Crystal  Symmetry  Method  Remark  Result
monoclinic TiInCuTe3  P21/m  DFT (r2SCAN)  -  volume 26.9 Å³ per atom
film of V2MoO8 (010) on InP (111)B  -  r2SCAN+rVV10  -  work of separation 0.677 J/m²; shortest distance across 2.20 Å; interface dipole 0.769 eV
hexagonal Ni3Ta4B2  P-62m  DFT (r2SCAN)  -  bulk modulus 235 GPa
film of AlP (110) on WSe2 (0001)  -  r2SCAN+rVV10  -  work of separation 0.241 J/m²; shortest distance across 3.43 Å; interface dipole 0.0583 eV
film of Ni3B (010) on Sb2Te3 (0001)  -  r2SCAN+rVV10  this method failed a lab check: work of separation  work of separation 2.48 J/m²
film of ZnF2 (100) on Te2O5 (100), lattice match 2  -  r2SCAN+rVV10 with HSE06 band edges  -  valence offset (film less substrate) -1.25 eV; conduction offset (film less substrate) 1.57 eV
film of monoclinic Ga2O3 (100) on ZnF2 (101)  -  r2SCAN+rVV10  -  work of separation 0.900 J/m²; shortest distance across 1.93 Å; interface dipole -0.194 eV
Si0.1875Ge0.8125/Si0.375Ge0.5Sn0.125 on Si0.5Ge0.5(001)  -  HSE06 + spin-orbit coupling  -  electron barrier from the first layer into the second -0.147 eV; hole barrier from the first layer into the second -0.0891 eV; calculated first layer's gap 0.812 eV; calculated second layer's gap 0.576 eV